crystal; symmetry; system; functional; remark; result; experiment
BaMnPbSb; Imm2; -; PBE; -; "DOS at the Fermi level 0.668 states/eV per atom; spin polarization around the Fermi energy 0.78 %; maximum local spin moment 3.792 Bohr magnetons"; -
gallium arsenide (GaAs); P63/mmc; under 4 GPa pressure; PBE; -; "DOS at the Fermi level 0.385 states/eV per atom; average band velocity magnitude at EF 8.812 10⁵ m/s"; -
AuHgPb8; C222; +1.5% biaxial strain in the (010) plane; PBE; doubtful; "DOS at the Fermi level 0.456 states/eV per atom; strain-induced change in total energy 2.268 meV atom⁻¹"; -
HfZrCN; P-6m2; -3% equibiaxial strain in (0001), other strain components zero; PBEsol; -; DOS at the Fermi level 0.249 states/eV per atom; -
SrZrFe4; F-43m; under 12 GPa pressure; PBE; doubtful; "DOS at the Fermi level 1.199 states/eV per atom; spin polarization around the Fermi energy -14.04 %"; -
Pt2IrNiSi4; Pm; -; LDA; -; DOS at the Fermi level 0.245 states/eV per atom; -
Cu; Fm-3m; -; PBE; -; "DOS at the Fermi level 0.306 states/eV per atom; average band velocity magnitude at EF 10.92 10⁵ m/s; G_VRH 50.48 GPa; VRH-averaged elastic modulus E 135.1 GPa; c11 174.0 GPa; c12 122.0 GPa"; shear modulus 48 GPa (polycrystal, 293 K), Young's modulus 120 GPa (293 K, soft), C11 168.4 GPa (single crystal, 300 K, adiabatic), C12 121 GPa (fcc, single crystal)
tantalum phosphide (TaP); P-6m2; -; PBE; -; DOS at the Fermi level 0.141 states/eV per atom; -
MgCoNi2C; P4/mmm; -; r2SCAN; -; DOS at the Fermi level 0.615 states/eV per atom; -
Au4PbSnP4; Amm2; -2.25% equibiaxial strain in (001), other strain components zero; PBE; doubtful; DOS at the Fermi level 0.321 states/eV per atom; -
Y6GaC2Pb; P4/mmm; -; LDA; -; DOS at the Fermi level 0.319 states/eV per atom; -
WTiCN; P-3m1; under biaxial strain of -0.75% in the (0001) plane; PBE; -; DOS at the Fermi level 0.711 states/eV per atom; -
TaSiC2; P63mc; -; WC; -; DOS at the Fermi level 0.369 states/eV per atom; -
MnWSb2; P-3m1; under 1.5 GPa pressure; PBEsol; doubtful: it relaxed to a cell whose proportions differ from the given one's by over 8%; "DOS at the Fermi level 0.821 states/eV per atom; average band velocity magnitude at EF 2.928 10⁵ m/s; maximum local spin moment 0.000 Bohr magnetons"; -
Ba2NbSnO6; P4/mmm; under 12 GPa pressure; rev-vdW-DF2; -; DOS at the Fermi level 0.444 states/eV per atom; -
Ni2GaAs; Pmn21; -; LDA; doubtful; DOS at the Fermi level 0.362 states/eV per atom; -
Ni6PSn2; P-62m; using the Ni6BSn2 cell parameters; PBE; -; DOS at the Fermi level 0.230 states/eV per atom; -
CoIr3Sn4; R3; -; RPBE; -; DOS at the Fermi level 0.199 states/eV per atom; -
PbSiGe2; P3m1; -; PBE; -; "DOS at the Fermi level 0.226 states/eV per atom; average band velocity magnitude at EF 4.152 10⁵ m/s"; -
Pt5NiGe2Si2; Cm; under biaxial strain of -2% in the (001) plane; PBEsol; -; DOS at the Fermi level 0.342 states/eV per atom; -
Bi2SbS3; P-3m1; under 1.5 GPa pressure; LAK; doubtful; DOS at the Fermi level 0.471 states/eV per atom; -
Ti2Se2STe; P3m1; at 8 GPa; LDA (VWN); -; DOS at the Fermi level 0.830 states/eV per atom; -
NiAg; R-3m; +2% biaxial strain in the (11-20) plane; PBE; -; "DOS at the Fermi level 1.050 states/eV per atom; average band velocity magnitude at EF 3.217 10⁵ m/s; strain-induced change in total energy 7.534 meV atom⁻¹; average in-plane normal stress (+ tensile, − compressive) 4.284 GPa"; -
GaAlNSb; Pmm2; -; PBE; -; "DOS at the Fermi level 0.333 states/eV per atom; average band velocity magnitude at EF 7.508 10⁵ m/s"; -